First-principles data

Mo4N5Ti (No. 166) was studied in GGA-PBEsol, where its formation enthalpy equals -0.65 eV/atom.
ordered Ge0.75Si0.25 (No. 156) was studied in r²SCAN (remark: doubtful: it includes the strain energy of another functional's geometry), where its formation enthalpy equals 0.03 eV/atom.
AgHO6P2 (No. 155) was studied in MACE-MPA-0 (machine-learned potential), where its formation enthalpy equals -0.84 eV/atom.
TaCoAl2 (I-4m2) was studied in GGA-PBEsol, where its formation enthalpy equals -0.18 eV/atom.
Mg2Hg4S3Se3 (P3m1) was studied in GGA-PBEsol, where its formation enthalpy equals -0.56 eV/atom.
Within GGA-PBEsol, Mo2Ta (No. 164) is found to have a formation enthalpy of -0.11 eV/atom.
CdSe2Sn (No. 99) was studied in rev-vdW-DF2, where its formation enthalpy equals -0.25 eV/atom.
In2NP (No. 187) was studied in optB88-vdW (remark: doubtful: it includes the strain energy of another functional's geometry), where its formation enthalpy equals 0.60 eV/atom.
Within GGA-PBEsol, Al3O6Sc (No. 8) is found to have a formation enthalpy of -3.20 eV/atom.
ordered Mg0.4Zn0.6O (No. 160) was studied in r²SCAN (remark: doubtful: it includes the strain energy of another functional's geometry), where its formation enthalpy equals -2.15 eV/atom.
CO2 (No. 180) was studied in MACE-MPA-0 (machine-learned potential), where its formation enthalpy equals -0.72 eV/atom.
Within GGA-PBEsol, ordered Mg0.75Zn0.25O (No. 166) is found to have a formation enthalpy of -2.42 eV/atom.
Within MACE-MPA-0 (machine-learned potential), NiRu (No. 123) is found to have a formation enthalpy of 0.18 eV/atom.
O6PbSrTiZr (No. 216) was studied in GGA-PBE, where its formation enthalpy equals -2.80 eV/atom.
AuGaO2 (No. 99) was studied in LDA (remark: doubtful: it includes the strain energy of another functional's geometry), where its formation enthalpy equals -0.56 eV/atom.
Within MACE-MPA-0 (machine-learned potential), ordered CdHf0.5Ti0.5O3 (No. 146) is found to have a formation enthalpy of -2.50 eV/atom.
Co2FeNi (No. 156) was studied in r²SCAN (remark: doubtful: it includes the strain energy of another functional's geometry), where its formation enthalpy equals 0.01 eV/atom.
Within PBE+U, CrMo2NaO8 (No. 15) is found to have a formation enthalpy of -2.14 eV/atom.
Within GGA-PBEsol, TiWNi2 (P4/mmm) is found to have a formation enthalpy of -0.16 eV/atom.
MoVS2Se2 (P-6m2) was studied in PBE+D3(BJ), where its formation enthalpy equals -0.84 eV/atom.
GeIn2O7Si (No. 12) (0% unlike-species pairs, C2/m ordering) was studied in GGA-PBE, where its formation enthalpy equals -1.93 eV/atom.
Pt2Pd4Ge2Si (Pm) was studied in r²SCAN (remark: doubtful: it includes the strain energy of another functional's geometry), where its formation enthalpy equals -0.55 eV/atom.
Within WC, ordered Ta0.5Nb0.5As0.375P0.625 (No. 6) (remark: doubtful: it includes the strain energy of another functional's geometry) is found to have a formation enthalpy of -0.90 eV/atom.
Within MACE-MPA-0 (machine-learned potential), Na2OTe (No. 157) is found to have a formation enthalpy of -1.05 eV/atom.
Sb2Te3 (No. 15) was studied in r²SCAN+D3(BJ), where its formation enthalpy equals 0.01 eV/atom. When Sb2Te3 (R-3m) is measured, the formation enthalpy is -13.9 kcal/mol (298 K, EMF).
InN5Y4 (No. 166) was studied in GGA-PBEsol, where its formation enthalpy equals -1.45 eV/atom.
Sr2NbTiO6 (P4/mmm) was studied in MACE-MPA-0 (machine-learned potential), where its formation enthalpy equals -3.12 eV/atom.
Within TPSS, C3MoSi2 (No. 156) is found to have a formation enthalpy of 0.05 eV/atom.
HfSiC2 (P-6m2) was studied in r²SCAN+rVV10, where its formation enthalpy equals 0.34 eV/atom.
Within GGA-PBEsol, ordered Hf0.25Zr0.5Ti0.25S2 (No. 25) is found to have a formation enthalpy of -1.25 eV/atom.
Within rev-vdW-DF2, tetragonal OSn (Cmce symmetry prior to optimization) is found to have a formation enthalpy of -1.45 eV/atom. In experiments on it, the formation enthalpy is -68.4 kcal/mol (single crystal, 298 K).
Cl6CsTiTl (No. 156) was studied in GGA-PBE, where its formation enthalpy equals -1.68 eV/atom.